r2SCAN gives Nd-substituted polar orthorhombic ZrO2 with Nd on 6.25% of cation sites and 1.56% of the O sites vacant to compensate it ((111) growth plane, -2% biaxial strain, disorder represented by a single quasi-random Zr30Nd2O63 supercell) (remark: not checked against measurements) an a of 5.261 Å, a unit-cell parameter b of 5.076 Å and a c lattice parameter of 5.128 Å.

r2SCAN ΔSCF on r2SCAN+rVV10 geometries gives a C atom (in CH3; bonded to 3 H, and to Pt of the surface; one of 2 alike) of reacted AlMe3 (split into CH3Al (on Pt) and 2 × CH3 (on Pt)) on bare Pt(111) (coverage 0.94 per nm²) (remark: its lab check passed, but had no case like this; other products may be lower) a BE(C 1s) relative to the Fermi edge with single-line experimental calibration of 282.95 eV.

r2SCAN gives a chlorine atom occupying a carbon lattice site paired with a phosphorus atom occupying a carbon lattice site (ClC–PC) in 4H-silicon carbide in P63mc, No. 186 (4H polytype, charge 0, Cs symmetry, atom: the defect's P, with 4 Si as neighbours) an Einstein wavenumber ν̃_E in the stiffest direction with the remaining atoms held fixed of 530 cm-1, a middle principal Einstein frequency of the atom with the rest of the lattice held fixed of 501 cm-1 and a single-atom vibrational frequency in the softest direction with all other atoms frozen of 422 cm-1.

harmonic transition-state theory on RPBE//rev-vdW-DF2 predicts that the reaction RhCp(CO)2* → RhCp(CO)* + CO* on Rh(211) precovered with 7.9 O per nm² (slab cell with a surface area of 1.78 nm²) (remark: the layer rearranges into a higher form than its reference, and a lower one may exist; an adsorbate's ring lies on the surface, and has nearly left its metal; the barrier may be too high, as the path starts above the reactants' lowest state; may be too fast, as any rise to the separated fragments isn't counted; the reactant is unbound in this method, so this means little) has a lg(k_fwd/s⁻¹) at 200 °C of 6.3, a lg(k_fwd/s⁻¹) at 300 °C of 7.4 and a lg(k_fwd/s⁻¹) at 400 °C of 8.3.

r2SCAN molecular dynamics gives the recoil ejection of HfCl4 from the surface of reconstructed clean monoclinic HfO2(001) after O → 2 Cl replacement at a density of 5.7 per nm² (3.703 eV outward normal kick, whole HfCl4 moiety with shared ligands, anchored by 1 Hf-O and 2 Cl-Hf bonds, Hf 1.98 Å below the highest atom, 1.06 nm² cell, 0 K, 1 trajectory) (remark: may be off, as the trajectory didn't conserve energy well) a change in HfCl4 height from 0 to 497.03 fs of 3.51 Å and a change in HfCl4 height from 0 to 590.02 fs of 4.00 Å.

r2SCAN+rVV10 predicts that the reaction Si-C + HCl → Si-Cl + H-C of one molecule with one Si-C bond in hydrogen-free a-SiOC containing 9 at.% carbon (Si42C10O64 cell) (one site selected for low TS energy, d(Si–C) = 1.88 Å, attacked Si with 2 O and 2 C neighbors, leaving C with 4 Si, ∠Si–C–Si = 87°, 109°, 139° from the attacked bond) (remark: the glass is a bond-switching model) has a computed E_LUMO − E_HOMO at Γ for the starting cell without the molecule of 5.29 eV, a computed supercell band gap at Γ with the unreacted molecule nearby of 5.29 eV, a computed transition-state band gap at Γ of 4.15 eV and a computed supercell band gap at Γ in the product state of 5.28 eV.

r2SCAN+rVV10 gives the reaction O-H* + ZrCp(NMe2)3 → O-Zr(C5H5)(NMe2)2* + HNMe2 (first ligand exchange) on amorphous InGaZnO4 with 6.9 OH per nm² (1.16 nm² cell) (remark: one patch of a glass that a learned potential made) a reaction-induced change in the cell's outward surface dipole, with any gaseous byproduct removed, relative to the surface before the step of 0.41 e Å.

LAK + Landauer transport predicts that B at the Σ19 (331)[1-10] symmetric tilt grain boundary in fcc Cu (interstitial, 3.59 solute atoms per nm²) (remark: the same calculation in r2SCAN missed its lab check on pure metals' clean boundaries; may not be converged) has a change in specific resistance relative to the clean grain boundary of 0.047 fΩ m², a specific resistance of 0.311 fΩ m², a mean electron reflection probability of 26.4 % and a specific Landauer conductance (per unit area) of 0.8497 ×10¹⁵ S/m².

ωB97M-V//ωB97X-D3(BJ) predicts that the gas-phase abstraction Ru(Me-amd)2(CO)2 + OH → Ru(CH3NC(CH2)NCH3)(Me-amd)(CO)2 + H2O (Me-amd: N,N'-dimethylacetamidinate) (remark: this method missed its lab check on transition metals' reaction enthalpies) has an enthalpy of reaction at 298 K of -88.4 kJ/mol, a Gibbs free energy change for the reaction at 100 °C and 1 bar of -90.5 kJ/mol, a Gibbs free energy change for the reaction at 200 °C and 1 bar of -91.6 kJ/mol, a Gibbs free energy change for the reaction at 300 °C and 1 bar of -92.9 kJ/mol and a Gibbs free energy change for the reaction at 400 °C and 1 bar of -94.3 kJ/mol.

DD-r2SCAN gives a sulfur atom occupying an oxygen lattice site paired with a hydrogen interstitial (S_O–H_i) in quartz (silica) in P3221, No. 154 (net magnetization 1 μB (q = 0), 0 μB (q = -1), metastable geometry for q = 0) (remark: one charge is never the lowest (negative U); such values missed their lab check) a ΔE_rel at q = 0, initial geometry q = -1 of 1.49 eV and a ΔE_rel at q = -1, initial geometry q = 0 of 1.30 eV.

PBEsol ΔSCF on r2SCAN+rVV10 geometries gives an S atom (in C4H9S; bonded to C, and to Zr of the surface; accepting an H bond from O) of reacted BuSH (split into C4H9S (on Zr) and H (on O)) on pristine (-111) facet of m-ZrO2 (adsorption density 0.75 nm⁻²) (remark: its lab check passed, but had no case like this; other products may be lower) an E_B(S 2p3/2) (adsorbate-free surface E_vac = 0, calibrated to one experimental line) of 166.52 eV.

r2SCAN+rVV10 + harmonic transition-state theory on rescaled r2SCAN geometries and vibrations gives O migration by the interstitial mechanism in HfB2 in P6/mmm (in the fastest direction, along [001], under 1 bar each of H2O and H2, as if the solution stayed dilute and no compound formed) (remark: not checked against measurements) a base-10 logarithm of the permeability in atoms per meter per second at 100 °C of -48.7, a base-10 logarithm of the permeability in atoms per meter per second at 400 °C of -17.8 and a base-10 logarithm of the permeability in atoms per meter per second at 800 °C of -3.3.

optB88-vdW//rev-vdW-DF2 gives Al(CH3)2Cl adsorbed on Al-terminated θ-CuAl2(001) precovered with 3.8 (Cp) per nm² (1.83 nm² cell) (remark: the same calculation in rev-vdW-DF2 missed its lab check on clean surfaces; the surface itself rearranges; an adsorbed state may be short-lived; the search may have missed a lower arrangement of the layer) an adsorption energy, with more negative values meaning stronger binding of -1.03 eV.

r2SCAN predicts that an O atom (bonded to 2 In and 1 Ga; to 3 In and 1 Ga without the defect; 1.44 Å from the defect) at interstitial H (charge -1; as a hydroxyl; nearest metals Zn at 2.3 Å, In at 2.5 Å, Zn at 2.5 Å, In at 2.7 Å and In at 3.0 Å) in amorphous In-Ga-Zn-O (In:Ga:Zn = 3:1:1) (remark: not checked against measurements; a learned potential made the glass; metals trap two of the electrons, and in HSE06 such forms are almost never as stable as charge +1; without the cell's charged background, about 0.2 eV higher per unit of positive charge; with the core hole its sign may differ) has an initial-state O 1s core-level binding energy shift relative to the O average in the defect-free film of -0.18 eV and an O 1s binding energy shift without final-state effects, relative to the same atom in the absence of the defect of -0.50 eV.

r2SCAN+rVV10 predicts that Sr+Nb co-substituted ZrO2 with the tetragonal P42/nmc structure (cation-site fractions: 3.12% Sr, 6.25% Nb) (relaxed lattice parameters and positions (zero stress), one Zr29Nb2SrO64 SQS, no configurational averaging) has an average Z*_Born(Nb) of 6.10 e, an average Z*_Born(Zr) of 5.47 e, an average Z*_Born(Sr) of 2.57 e and an average Z*_Born(O) of -2.71 e.

HSE06 on r2SCAN geometries predicts that an In atom (with a share of the trapped electrons; neighbours O at 2.08, 2.08 and 2.31 Å; nearest metal In at 2.66 Å; 3.72 Å from the defect) at interstitial H (charge -1; as a hydroxyl; nearest metals In at 2.5 Å, In at 2.5 Å, In at 2.8 Å, In at 3.0 Å and In at 3.3 Å) in indium gallium oxide (amorphous, 3 In per 1 Ga) (remark: such values missed their lab check, which had only other elements; a learned potential made the glass; it may ionize in a larger cell; metals trap two of the electrons, and in HSE06 such forms are almost never as stable as charge +1; includes a lasting rearrangement of the glass) has a ¹¹⁵In quadrupolar coupling constant C_Q of 594 MHz and an electric field gradient asymmetry parameter of 0.52.

r2SCAN+rVV10 on r2SCAN geometries predicts that the recoil ejection of RuH from the surface of Ru(0001), with a full layer of H in fcc hollows (outward normal recoil on the RuH moiety as a whole, bridging ligands shared with neighbours included, surface coordination 9 Ru-Ru/2 Ru-H/2 H-Ru, Ru 1.04 Å down from the highest atom, 1.01 nm² surface cell, 0 K) (remark: the same calculation in r2SCAN missed its lab check on differences between elements' cohesive energies) has a single-point removal energy of neutral RuH with no geometry optimization of 9.09 eV.

HSE06 gives interstitial H near the interface of SiO2 on Si0.5Ge0.5(001) strained to Si (0.6 Å into the amorphous SiO2 from interface 1, bonded to 2 Si at charge +1, bonded to 1 Si at charge -1) (remark: one site in one model; its rebonding leaves an atom further out short of a bond; this method missed its lab check) an A_iso(73Ge) of the atom with the highest spin population, q = 0 of -99.7 MHz.

PBEsol gives VAl3 in I4/mmm (D022 structure, in tension along [001], other stresses relaxed) a true tensile stress at 1% strain of 2.57 GPa, a true tensile stress at 2.5% strain of 6.23 GPa, a true tensile stress at 5% strain of 11.8 GPa, a true tensile stress at 7.5% strain of 16.6 GPa, a true tensile stress at 10% strain of 20.7 GPa and a true tensile stress at 12.5% strain of 24.0 GPa.

harmonic transition-state theory on r2SCAN+rVV10//rev-vdW-DF2 predicts that SiF4* scission to SiF3* + F* on Si-terminated IrSi (011) (axis convention b < a < c) precovered by 15.3 Si nm⁻² (slab cell with a surface area of 1.57 nm²) (remark: the same calculation in rev-vdW-DF2 missed its lab check on clean surfaces' barriers; the surface itself rearranges; the layer is metastable; DFT didn't follow the whole path) has a lg(k_fwd/s⁻¹) at 200 °C of 4.5, a lg(k_fwd/s⁻¹) at 300 °C of 5.7, a lg(k_fwd/s⁻¹) at 400 °C of 6.6, a 300 °C reverse rate constant per site at unit coverages, log10(k/s⁻¹) of -5.2 and a log10 of the reactive uptake coefficient per gas-surface collision at T = 300 °C of -6.9.

r2SCAN gives a Ga atom (bonded to 4 O; 3.23 Å from the defect) at an O vacancy holding one H (charge +1; as H on metal; the missing O was bonded to 1 In, 1 Ga and 1 Zn; nearest metals Ga at 1.7 Å, In at 2.0 Å, Zn at 3.2 Å, Ga at 3.2 Å and In at 3.7 Å) in amorphous In-Ga-Zn-O (In:Ga:Zn = 3:2:1) (remark: such values missed their lab check; a learned potential made the glass; includes a lasting rearrangement of the glass) a ⁷¹Ga C_Q of 16.8 MHz and an electric field gradient asymmetry parameter of 0.77.

DD-PBE0 on HSE06 geometries predicts that an aluminum atom occupying a zirconium lattice site paired with a fluorine atom occupying an oxygen lattice site (AlZr–FO) in HfZrO4 (HZO) in Pc, No. 7 (polar orthorhombic phase, Hf and Zr in alternate (001) planes, charge +1, spin 1/2, on the O site with 2 Hf and 1 Zr at a mean 2.11 Å, about C1 symmetry, nucleus: O with 1 Al at 1.89 Å, 1 Hf at 2.30 Å and 1 Zr at 2.60 Å, with the most spin) (remark: a lower, rearranged state exists) has a Fermi contact hyperfine coupling a_iso of ¹⁷O of -46.9 MHz, a uniaxial hyperfine constant b of the oxygen-17 nucleus (A∥ = a + 2b) of -107 MHz, a C_Q(¹⁷O) of -10.9 MHz and a site spin magnetisation (Voronoi-cell integration) of 0.690 electrons.

optB88-vdW//rev-vdW-DF2 gives IrF6(ads) → IrF5(ads) + F(ads) on the Ir(100) surface (remark: the same calculation in rev-vdW-DF2 missed its lab check) a reaction barrier measured from the adsorbed reactant of 0.07 eV and an E_a,app (from the gas-phase reactant) of -2.51 eV.

transition-state theory on RPBE gives a single Ag adatom at a close-packed step of fcc Co(100) (remark: the same calculation in r2SCAN+rVV10 missed its lab check on barriers; the prefactor is assumed, and may be tenfold off) a rate constant k(25 °C) per path for descent of the step by the exchange mechanism of 1e-05 s⁻¹, a rate constant k(100 °C) per path for descent of the step by the exchange mechanism of 0.030 s⁻¹, a rate constant k(250 °C) per path for descent of the step by the exchange mechanism of 260 s⁻¹ and a rate constant k(400 °C) per path for descent of the step by the exchange mechanism of 40000 s⁻¹.